According to RPBE//rev-vdW-DF2, the reaction Ru(hfac)* → Ru* + hfac* on Ru(0001) (hfac: hexafluoroacetylacetonate) (remark: an earlier saddle may be higher) has an intrinsic activation energy of the surface step, from the adsorbed reactant of 0.20 eV.